hexagonal elemental ruthenium (P63/mmc), pair of substitutional magnesium (replacing ruthenium) and interstitial oxygen atoms, 96-site cell, 1.84 Å separation, no common host neighbours, O with 3 Ru neighbours by RPBE on rescaled r2SCAN geometries (remark: not checked against measurements) → pair binding energy (positive when binding is favorable) 0.787 eV
C on Si's site near the interface of nitrided SiO2 on the polar faces of 4H-SiC, 1.1 Å into the 4H-SiC from interface 2, the C face, (000-1), of 4H-SiC against nitrided SiO2, at a site bonded to 2 C + 2 N, Fermi level at the VBM of 4H-SiC, against graphite and Si by HSE06 (remark: one site in one model; includes a wider rearrangement of the stack; not checked against measurements) → E^f (q = 0) 5.14 eV
4H-carborundum (P63mc), complex formed by arsenic at the silicon position and a silicon-on-carbon antisite defect, 4H polytype, charge 0, spin 1/2, on the hexagonal site of C and the quasi-cubic site of Si, about Cs symmetry, nucleus: C with 4 Si at 1.88 to 1.89 Å, 5.25 Å from the atom with the most spin by r2SCAN on HSE06 geometries (remark: this charge is never the stable one; in a test radical the isotropic part was over 25% off the all-electron value) → isotropic HFCC for ¹³C 11.4 MHz, ¹³C anisotropic hyperfine parameter b (A∥ = a + 2b) 0.18 MHz
Al(CH3)3 adsorbed on Al-terminated γ-TiAl(110) precovered with 8.8 CH3 per nm², surface cell area 1.37 nm² by rev-vdW-DF2 (remark: this method missed its lab check on clean surfaces; the surface itself rearranges; an adsorbed state may be short-lived; it may split as it lands; the layer has a lower arrangement that the search missed; the search may have missed a lower arrangement of the layer; may include a further rebuilding of the surface; the layer is metastable) → adsorption energy, with more negative values meaning stronger binding -0.48 eV
reaction Mo(CH2CHCH2)Cp(CO)2* → Mo(CH2CHCH2)Cp(CO)* + CO* on Mo(321) precovered with 10.8 H per nm², surface cell area 1.67 nm² by rev-vdW-DF2 (remark: this method missed its lab check on clean surfaces' barriers; an adsorbate's ring lies on the surface, and has nearly left its metal; the saddle has no imaginary mode on a rigid slab) → activation energy (Ea) relative to the adsorbed reactant state 0.33 eV
a (001) superlattice of perovskite BaTiO3 and BaSnO3, 2 and 2 cation planes in turn, stress-free, space group Amm2, pseudocubic axes a ≤ b, single domain at 0 K and fixed strain by PBEsol (remark: the same calculation in r2SCAN+rVV10 missed its lab check; its symmetry isn't settled) → average static permittivity ⟨εs⟩ 27.2, static dielectric constant along the stacking direction 32.3, static κ along the a axis 24.7, static dielectric constant along b 24.7, static relative permittivity along the c axis 32.3
amorphous Al2O3 layer on beta-Ga2O3(-201), O atom (bonded to 3 Ga at 1.82 to 1.98 Å; 4.4 Å from the defect's centre; 5.9 Å into the β-Ga2O3 from the interface) at an O vacancy with added 2 H (charge +4; 2.5 Å into the β-Ga2O3 from the interface) in a stack by HSE06 (remark: one small model of the interface; the glass has partly ordered; includes a wider rearrangement of the stack; atoms move off their sites; the passivant doesn't stay bonded at the defect) → ground-state O partial charge from intrinsic atomic orbitals -0.77 e
H-occupied O vacancy in amorphous In-Sb oxide with In:Sb = 5:1, per-site values, averaged by HSE06 (relaxed in HSE06) (remark: a learned potential made the glass; not checked against measurements; in r2SCAN it would probably ionise first at some sites) → smallest single-jump barrier for metal-bonded H to form a hydroxyl group, charge state +1 0.90 eV, minimum single-hop migration barrier of H among metal sites, q = +1 1.71 eV
luzonite Ga0.75Al0.25As (P-43m), gold at the gallium position, atomically ordered alloy by r2SCAN → Bader charge of the Au atom in charge state -1 -0.26 e, Bader charge of the Au atom in charge state -2 -0.33 e
Nb_2/SiO2(101) (α-cristobalite, 2.4 OSiMe3 nm⁻², 2.4 OH nm⁻²), lowest-energy geometry found, no chemical reaction with the support by rev-vdW-DF2 (remark: the same calculation in r2SCAN+rVV10 missed its lab check; may include a change of the surface itself; an atom lies within the surface; rests on an intact structure that is metastable against reacting with the surface; the program warned about an electronic state; the flat form isn't level) → Eb = (E_slab + n E_atom − E_cluster/slab)/n 3.17 eV
amorphous ternary oxide containing indium and gallium in a mole ratio of 2 to 1, O atom (bonded to 2 In and 1 Ga; 2.59 Å from the defect) at an O vacancy holding one H (charge -1; as H on metal; the missing O was bonded to 1 In and 2 Ga; nearest metals In at 1.7 Å, Ga at 1.9 Å, Ga at 2.4 Å, In at 3.2 Å and Ga at 3.4 Å) by HSE06 on r2SCAN geometries (remark: such values missed their lab check; a learned potential made the glass; it may ionize in a larger cell; metals trap two of the electrons, and in HSE06 such forms are almost never as stable as charge +1) → ¹⁷O NMR quadrupolar coupling parameter C_Q 5.32 MHz
rutile titanium(IV) oxide (P42/mnm), complex formed by aluminum at the titanium position and a hydrogen interstitial, charge -1, spin 1/2, about C1 symmetry, nucleus: Al with 6 O at 1.87 to 1.97 Å, part of the defect, 3.49 Å from the atom with the most spin by HSE06 (remark: the sign means little, as η is near 1) → ²⁷Al CQ 3.40 MHz, EFG asymmetry parameter η 0.94
amorphous ternary oxide containing indium and zinc in a mole ratio of 5 to 1, O atom (bonded to 3 In and 1 Zn; 3.87 Å from the defect) at interstitial H (charge -1; as H on metal; nearest metals In at 1.8 Å, Zn at 1.9 Å, In at 2.8 Å, Zn at 2.9 Å and In at 2.9 Å) by r2SCAN (remark: such values missed their lab check; a learned potential made the glass; usually not the lowest form at this charge) → ¹⁷O NMR quadrupolar coupling parameter C_Q 1.62 MHz, EFG asymmetry parameter η 0.52
saddle point for the gas-phase SiCl(CH3)2(OCH3) + CH3OH → SiCl(CH3)(OCH3)2 + CH4 protonolysis reaction, singlet pathway by ωB97X-D3(BJ) → d(H–C) of the forming bond 1.48 Å, Mayer bond order of the forming H-C bond 0.34
amorphous ternary oxide containing gallium and zinc in a mole ratio of 1 to 1, Zn atom (bonded to 4 O; 3.83 Å from the defect) at interstitial H (charge +1; as a hydroxyl; nearest metals Ga at 2.4 Å, Zn at 2.6 Å, Ga at 2.7 Å, Zn at 2.9 Å and Ga at 3.1 Å) by r2SCAN (remark: such values missed their lab check; a learned potential made the glass) → ⁶⁷Zn quadrupolar coupling constant C_Q 26.4 MHz, EFG asymmetry parameter η 0.14
amorphous Ga-Zn oxide (Ga:Zn = 1:2), O atom (bonded to 1 Ga and 3 Zn; 3.32 Å from the defect) at an O vacancy holding one H (charge -1; as H on metal; the missing O was bonded to 1 Ga and 3 Zn; nearest metals Ga at 1.7 Å, Zn at 1.9 Å, Zn at 2.1 Å, Zn at 2.3 Å and Ga at 3.5 Å) by LAK on r2SCAN geometries (remark: such values missed their lab check; a learned potential made the glass; metals trap two of the electrons, and in HSE06 such forms are almost never as stable as charge +1) → ¹⁷O NMR quadrupolar coupling parameter C_Q 2.53 MHz
Si-O bond rupture in the Si(CF3)(OH)2-OSiH3 model cluster by acid hydrolysis with H3O⁺(aq), representing a low-k film or a silane monolayer, 3 extra explicit H2O, [etchant] = 1 M, associative pathway by LC-ωPBE-D3(BJ)/SMD//B3LYP-D4 (remark: this method missed its lab check; probably too high, as the hydronium must stay beside the bond) → relative free energy of the product complex (PC) at 25 °C, with the sum of the isolated reactants set to zero 60.2 kJ/mol
rutile SnO2, clean (110) surface, ordered monolayer of the carboxylic acid C8H8O2 (R-COOH → RCOO* + H*, R = benzyl, H* on a surface anion), areal density 3.11 nm⁻², 2-molecule supercell by optB88-vdW on rev-vdW-DF2 geometries (remark: not checked against measurements; sensitive to the slab's thickness) → grafting energy per molecule from the vapour onto the ungrafted surface (favourable when negative) -3.02 eV
zinc-blende InP (F-43m), Li on In's site, charge -2, Td symmetry, local vibrational mode: the 2nd highest of 3, mostly of atoms other than the defect's Li, in a phonon gap by r2SCAN (remark: its lab check passed, but had no case like this) → harmonic frequency 266 1/cm, ω_harm (64-site cell, 1 k-point) 264 1/cm
P replacing Ni at the Σ5 (310) symmetric tilt boundary about [001] in fluorite-structured NiSi2, solute on the Ni site 0.9 Å away from the interface plane, boundary area of 0.92 nm² per solute atom by r2SCAN (remark: not checked against measurements) → energy change on moving the solute from a substitutional site in bulk NiSi2 to the segregation site -0.85 eV
cubic elemental silicon (Fd-3m), Cu dopant at an Si lattice site, 1/2⟨110⟩{001} Lomer edge dislocation,, Burgers vector 1/2⟨110⟩, line along ⟨110⟩, glide plane (001), core structure: 5/7 ring, one defect per 15.4 Å of line by HSE06 on r2SCAN geometries (remark: not checked against measurements; the crystal between the cell's cores is strongly sheared) → ground-state charge of the core-segregated defect with EF at the middle of the band gap -1 e, most stable charge state in the bulk with the Fermi level at mid-gap -1 e, Fermi level above the bulk VBM at which the defect at the core changes between charge states 0 and -1 0.51 eV, bulk defect level (+1/0) above Ev 0.17 eV, bulk defect level (0/-1) above Ev 0.45 eV, bulk defect level (-1/-2) above Ev 0.97 eV
antiferrodistortive strontium titanium trioxide, molybdenum at the titanium position, charge 0, spin 1, about C4h symmetry, nucleus: Ti with 6 O at 1.88 to 1.99 Å, 3.9 Å from the atom with the most spin, mean of 2 alike by r2SCAN on HSE06 geometries (remark: not checked against measurements; some of the distortion may be the host's own) → ⁴⁷Ti quadrupolar coupling constant -10.7 MHz
a-InGaZnO (In:Ga:Zn = 2:3:1), In atom (with a share of the trapped electrons; neighbours O at 2.10, 2.10, 2.29, 2.42 and 2.51 Å; nearest metal In at 2.88 Å; 3.04 Å from the defect) at interstitial H (charge -1; as a hydroxyl; nearest metals Ga at 2.5 Å, In at 2.6 Å, In at 2.7 Å, In at 3.0 Å and In at 3.2 Å) by r2SCAN ΔSCF (remark: not checked against measurements; a learned potential made the glass; it may ionize in a larger cell; metals trap two of the electrons, and in HSE06 such forms are almost never as stable as charge +1; without the cell's charged background, about 0.2 eV higher per unit of positive charge) → ΔEB(In 3d) with respect to the pristine-film In average -0.60 eV
Te-substituted AlN (P63mc, N-site dopant fraction 6.25%, dopant concentration 3.0×10²¹ cm⁻³), neutral dopant in a 3m configuration, repeated periodically, cell clamped at the dopant-free r2SCAN lattice by r2SCAN (remark: not checked against measurements; the structure may be peculiar to so small a cell) → mean nearest-neighbour distance of tellurium 2.373 Å, shortest Te nearest-neighbor distance 2.352 Å, maximum nearest-neighbour distance of Te 2.434 Å, magnitude of the Te off-centring from the lattice site 0.15 Å, total magnetic moment per dopant 1 Bohr magnetons, mean bond distance between the atom to be replaced and its first neighbours in the perfect host crystal 1.891 Å